Pd₆BBi₂ (Fm3̄m); vdW-DF; calculated band gap 0.00 eV
Ni₂PO₅ (Fddd); vdW-DF-cx; density of states within about 0.4 eV of the Fermi level 0.277 states/eV per atom; largest spin moment on one atom 1.195 μB
Zr4RhCu3 (R-3m), neutral Cu vacancy (next to 6 Cu and 8 Zr), 32-atom cell, from the pure elements; r2SCAN; defect formation energy 1.20 eV
CuNiSrSi(112̄0) surface (R3m), thickness t = 4.0 Å; HSE06 (remark: doubtful: it includes the strain energy of another functional's geometry); surface energy 1.11 J/m²
Al₂AgAu₂La(112̄0) surface (P3̄m1), thickness t = 11.0 Å; LDA; calculated band gap 0.00 eV
tantalum disilicide (TaSi₂) (P3₁12), gold at the tantalum position (Au(Ta)), 1-in-9 replacement; AM05 (remark: doubtful: it includes the strain energy of another functional's geometry); substitution energy 3.68 eV
Al₃Pt₁₂Nb (P4/mmm), silicon at the aluminum position (Si(Al)) (site 2 of 2), 1-in-6 replacement; r2SCAN; density of states within about 0.4 eV of the Fermi level 0.429 states/eV per atom
InCuMgTe₃(010) surface (Cm), thickness t = 6.6 Å; LDA (remark: doubtful: it includes the strain energy of another functional's geometry); surface energy 0.45 J/m²